crystal	symmetry	case	method	remark	result
the aqueous cleavage of the Si-P bond of SiH2(OH)-PH2 (a cluster model of phosphorus-doped silicon) by F⁻ with NH4⁺	-	3 further explicit waters, etchant at 1 mol/L, its parts already together, associative path	ωB97M-V/SMD//B3LYP-D4	this method missed its lab check	electronic energy of the reactant complex relative to the separated reactants -41.7 kJ/mol; electronic energy of the first transition state relative to the separated reactants (Si-F forms) -20.9 kJ/mol; electronic energy of the first intermediate relative to the separated reactants (adduct) -35.3 kJ/mol; electronic energy of the second transition state relative to the separated reactants (Si-P breaks) -8.9 kJ/mol; electronic energy of the second intermediate relative to the separated reactants (with the bond broken and a new group on the center) -16.3 kJ/mol; electronic energy of the third transition state relative to the separated reactants (H transfer) -13.6 kJ/mol
subsurface interstitial Cl under the Ru(10-10) surface	-	1.4 Cl atoms/nm², most stable site 2.15 to 4.3 Å deep	rev-vdW-DF2	metastable, as a structure with a displaced host atom lies over 1 eV lower	vibrational frequency of Cl in the fixed host (lowest of three modes) 351 cm⁻¹; vibrational frequency of Cl in the fixed host (middle of three modes) 415 cm⁻¹; vibrational frequency of Cl in the fixed host (highest of three modes) 461 cm⁻¹
pristine monoclinic HfO₂(001)	-	surface Hf atom (bonded to 6 O, and to O of the adsorbate; 1.1 Å below the adsorbate-free surface's top heavy atom) beside intact adsorbed Si(OEt)4, coverage 0.95 per nm²	r2SCAN on r2SCAN+rVV10 geometries	the surface is metastable, as it has a lower form; partly dissociated, with a bond stretched by over 18%; at best metastable, as a reacted form is lower	Bader charge of Hf (ground state) 2.66 e; Bader charge of Hf (with the core hole, counting its charge) 2.79 e
AlHCl₂(a) → AlHCl(a) + Cl(a) on RuAl(110)-Al/Ru	-	-	optB88-vdW//rev-vdW-DF2	the same calculation in rev-vdW-DF2 missed its lab check	activation barrier from the adsorbed reactant 0.17 eV; energy of the transition state relative to the gas-phase reactant -2.66 eV
monoclinic O₂Zr	P2₁/c, monoclinic	Ru_Zr defect, charge -1, spin 1/2, about C1 symmetry, nucleus: Zr with 7 O at 2.05 to 2.27 Å, 3.17 Å from the atom with the most spin	HSE06	hardly checked against measurements for such a metal; the isotropic part is numerically unsure by about 3 MHz; the isotropic part lacks core polarization	isotropic ⁹¹Zr hyperfine coupling a -12.0 MHz
N_O point defect close to the interface of amorphous SiO₂ on amorphous InGaZnO₄	-	0.8 Å into the amorphous InGaZnO4 from interface 1, at a site bonded to 1 Ga + 1 In + 1 Si	r²SCAN	one site in one model; a metastable level in HSE06; the glass itself may hold the carrier; includes a wider rearrangement of the stack; not converged with the cell's size; the same calculation in HSE06 missed its lab check	transition level above valence band of amorphous InGaZnO4 (+2/+1) 1.02 eV
amorphous Ga-Zn oxide (Ga:Zn = 1:1)	-	Ga atom (bonded to 4 O; 3.52 Å from the defect) at interstitial H (charge +1; as a hydroxyl; nearest metals Ga at 2.4 Å, Ga at 2.5 Å, Zn at 2.8 Å, Zn at 2.8 Å and Ga at 3.0 Å)	LAK on r2SCAN geometries	such values missed their lab check; a learned potential made the glass	quadrupole coupling C_Q of ⁷¹Ga 14.3 MHz
amorphous SiOCN with 11% H (modelled as Si40O40N18C10H14)	-	reaction Si-C + CH3OH → Si-OCH3 + H-C of one molecule with one Si-C bond, at one 1.86 Å bond picked as typical, with the attacked Si bonded to 2 O, 1 N and 1 C, and the leaving C to 2 H and 2 Si at angles of 109°, 110° and 112° to the bond, in the product	r2SCAN+rVV10	the glass is a bond-switching model; other bonds change too	distance from the attacked Si to the leaving C 3.01 Å; distance from the attacked Si to the molecule's O 1.73 Å; distance from the molecule's O to the transferred H 2.46 Å; distance from the leaving C to the transferred H 1.09 Å
amorphous indium gallium zinc oxide with an atomic ratio of In:Ga:Zn = 2:1:1	-	O atom (bonded to 1 In, 2 Ga and 1 Zn at 1.96 to 2.16 Å), defect-free, quenched sample 8	HSE06 on r2SCAN geometries	such values missed their lab check; a learned potential made the glass; the sign means little, as η is near 1	quadrupole coupling C_Q of ¹⁷O -1.59 MHz
a P vacancy with added F near the interface of Al2O3 on In-terminated InP(001)	-	2.0 Å into the InP from interface 1, the upper cation-terminated (001) face of InP against Al2O3	HSE06	one site in one model; its depth differs with its charge	net spin moment (charge state 0) 0.00 μB; length of the F atom's shortest bond, to In (charge state 0) 2.212 Å; intrinsic atomic orbital (IAO) charge of the F atom (charge state 0) -0.56 e
beta-CSi	-	Ru_Si defect, net spin 1 μB at charge +1 and 0 μB at charge 0	HSE06	such barriers missed their lab check, and real ones can be far lower	classical capture barrier from the configuration-coordinate curves (electron capture at charge +1) 1.53 eV; Marcus capture barrier (electron capture at charge +1) 1.56 eV; classical capture barrier from the configuration-coordinate curves (hole capture at charge 0) 0.38 eV; Marcus capture barrier (hole capture at charge 0) 0.35 eV
amorphous indium gallium zinc oxide with an atomic ratio of In:Ga:Zn = 2:1:3	-	O atom (bonded to 1 In and 2 Zn at 1.88 to 2.04 Å), defect-free, quenched sample 5	r²SCAN	such values missed their lab check; a learned potential made the glass	quadrupole coupling C_Q of ¹⁷O 4.79 MHz; field-gradient asymmetry η 0.20
Mn 6-atom cluster supported on TiN(111) with a complete O layer occupying the next layer of N sites	-	lowest flat-lying form	r2SCAN+rVV10	an idealized termination	shortest Mn-Mn distance within the cluster 2.90 Å; shortest distance to a surface O atom 2.08 Å; net Bader charge on the cluster 5.03 e; net Hirshfeld spin moment on the cluster 0.7 μB; adhesion energy against the free cluster frozen in this shape (positive if bound) 10.53 eV
HfN	Fm-3m, cubic	freestanding (100) thin film (t = 1.13 nm), 5 atomic layers, 300 K, current along [011]	RPBE on rescaled r2SCAN geometries	not checked against measurements	ballistic conductance per width (Fermi level shifted by -0.2 eV) 13.7 G₀/nm; ballistic conductance per width (Fermi level shifted by -0.1 eV) 14.0 G₀/nm; ballistic conductance per width (Fermi level shifted by +0.1 eV) 14.0 G₀/nm; ballistic conductance per width (Fermi level shifted by +0.2 eV) 14.4 G₀/nm
HF/H₃O⁺ etching of the Si-H bond of the SiH₂(GeH₃)-H cluster (model for SiGe) in water	-	3 further explicit waters, etchant at 1 mol/L, its parts already together, direct path with no adduct	DLPNO-CCSD(T)/CBS//B3LYP-D4 plus ωB97M-V/SMD solvation	this method missed its lab check	Gibbs energy barrier at 25 °C (largest rise from the reactants or any minimum reached first) 108.0 kJ/mol; log10 of the Eyring rate per bond in s⁻¹ (25 °C, 1 mol/L of preassociated etchant) -6.1
NH₂/NH-terminated β-Si₃N₄(10-10) (4.5 NH₂/nm², 4.5 NH/nm²)	-	etch step (*N)3Si(OH) + H2O(g) → (*N)2Si(OH)2 + *NH (H2O breaking the Si-N back bond, with a neighbouring group of the surface as the proton's relay), 1.32 nm² cell	HSE06-D3(BJ)//r2SCAN+rVV10	not checked against measurements	adsorption energy before reaction (negative if bound) -0.60 eV; reaction energy (from the separated reactants to the product) -0.16 eV; reaction energy (from the separated reactants to the product, at the best site found) -0.27 eV